DFT results

According to r2SCAN+rVV10, a single adatom of W on Ta(110) with one quarter of its top-layer sites taken by Ti (remark: not checked against measurements; the slab's magnetism may be an artefact; the added element's arrangement is assumed) has a hopping diffusion barrier in the easiest direction of 0.862 eV.
At the r2SCAN+rVV10 level, an individual Bi atom on the (100) surface of Pd (remark: this method missed its lab check on barriers; the slab's magnetism may be an artefact) shows a hopping diffusion barrier in the easiest direction of 1.027 eV and a barrier for exchange with a surface atom of 1.187 eV.
According to DFT (PBEsol), a single Fe adatom on monolayer h-BN (remark: the same calculation in r2SCAN+rVV10 missed its lab check on barriers) has a hopping diffusion barrier in the easiest direction of 0.087 eV.
According to r2SCAN+rVV10, an individual Cl atom on an uncovered InAs(110) substrate (remark: this method missed its lab check on barriers) has a hopping diffusion barrier in the easiest direction of 0.331 eV and a hopping diffusion barrier in the second easiest direction of 0.942 eV.
At the RPBE level, an individual Mg atom on an uncovered TiN(100) substrate (remark: the same calculation in r2SCAN+rVV10 missed its lab check on barriers; the program warned about an electronic state) shows a hopping diffusion barrier in the easiest direction of 0.144 eV.
At the r2SCAN+rVV10 level, a single W adatom on Zn(0001) (remark: this method missed its lab check on barriers) shows a hopping diffusion barrier in the easiest direction of 0.867 eV.
At the RPBE level, a single Fe adatom on Os(0001) (remark: the same calculation in r2SCAN+rVV10 missed its lab check on barriers) shows a hopping diffusion barrier in the easiest direction of 0.287 eV.
According to r2SCAN+rVV10, a single osmium adatom supported on monolayer PtSe$_2$ in the 1T phase (remark: this method missed its lab check on barriers; the adatom is metastable, as it's lower once it enters or rearranges the surface; it may sink or react before it hops; may depend on the cell and k-mesh; functionals disagree on its spin) has a hopping diffusion barrier in the easiest direction of 1.147 eV.